We ran r²SCAN+rVV10 on a neutral P vacancy (next to 1 Al and 3 In) in In4Ga3AlP8 (Cm) (32-atom cell, from the pure elements) (remark: doubtful) and found that its formation enthalpy is 2.86 eV.

When a neutral U-on-Zn antisite in UNi4Zn (F-43m) (24-atom cell, from the pure elements) is calculated with GGA-PBEsol, the formation enthalpy is 0.77 eV.

When a neutral La vacancy (site 3 of 3) in Ca3La5Se8 (R-3m) (32-atom cell, from the pure elements) is calculated with HSE (remark: doubtful: it includes the strain energy of another functional's geometry), the formation enthalpy is 1.58 eV.

When a neutral H vacancy (VH) in monoclinic BaHBr₂ (P2/m, No. 10) (32-atom cell, from the pure elements) is calculated with PBEsol+D3(BJ) (remark: doubtful: it includes the strain energy of another functional's geometry), the formation enthalpy is 2.04 eV.

We ran GGA-PBEsol on a neutral O interstitial defect (Oᵢ) in tetragonal MgYPd₅P₂ (P4/mmm, No. 123) (36-atom cell, from the pure elements) and found that its formation enthalpy is -0.47 eV.

When a neutral Co vacancy (VCo) in monoclinic Sr₂CoWO₆ (P2₁/c, No. 14) (40-atom cell, from the pure elements) is calculated with GGA-PBEsol (remark: doubtful), the formation enthalpy is 1.41 eV.

We ran r²SCAN+SOC on a neutral Sc-on-Y antisite (ScY) in tetragonal YScTe (P4/nmm, No. 129) (24-atom cell, from the pure elements) (remark: doubtful: it includes the strain energy of another functional's geometry) and found that its formation enthalpy is 0.53 eV.

We ran GGA-PBEsol on a neutral Pd vacancy (VPd) in trigonal Ca₂Pd₆Sn (P-3, No. 147) (27-atom cell, from the pure elements) and found that its formation enthalpy is 1.27 eV.

When a neutral O vacancy (5-fold site) in Ba2CuWO6 (I4/mmm) (30-atom cell, from the pure elements) is calculated with GGA-PBEsol (remark: doubtful), the formation enthalpy is 3.04 eV.

We ran GGA-PBEsol on a neutral Ga vacancy (VGa) in cubic IrPdCuGa (F-43m, No. 216) (32-atom cell, from the pure elements) and found that its formation enthalpy is 3.63 eV.

When a neutral Zn vacancy in BaAg10Zn2 (P-1) (26-atom cell, from the pure elements) is calculated with GGA-PBEsol, the formation enthalpy is 1.08 eV.

When a neutral Sc-on-Au antisite (ScAu) in tetragonal ScNi₂Au (P4/mmm, No. 123) (32-atom cell, from the pure elements) is calculated with GGA-PBEsol, the formation enthalpy is 1.13 eV.

We ran GGA-PBEsol on a neutral Pt vacancy (site 1 of 3) in Sr2Pt4AlGe3 (P-4m2) (30-atom cell, from the pure elements) and found that its formation enthalpy is 1.27 eV.

We ran optPBE-vdW on a neutral V vacancy (site 1 of 2) in V3W5 (P4/mmm) (32-atom cell, V-rich) (remark: doubtful: it includes the strain energy of another functional's geometry) and found that its formation enthalpy is 3.81 eV.

We ran PET-OMat-S (machine-learned potential) on a neutral Ti vacancy (VTi) in tetragonal TiMo₂Al₂ (P4/mbm, No. 127) (30-atom cell, from the pure elements) and found that its formation enthalpy is 3.03 eV.

We ran HSE on a neutral Pd vacancy (VPd) (site 2 of 3) in monoclinic CaPd₆Cu₆ (C2/m, No. 12) (26-atom cell, from the pure elements) (remark: doubtful: it includes the strain energy of another functional's geometry) and found that its formation enthalpy is 1.44 eV.